When NpU₃Rb₃S₈ (R3̄m) is calculated with r²SCAN+rVV10, the magnetisation is 0.31 T and the spin polarisation at Fermi level is 100 %.

When CsCmS₂ (R3̄m) is calculated with r²SCAN+rVV10, the formation energy is -2.06 eV per atom.

We ran r2SCAN on PtRhMo (I4mm) and found that its volume is 14.7 Å³ per atom.

We ran r²SCAN+rVV10 on botallackite (copper oxychloride) and found that its elastic constant (C46) is 1.1 GPa.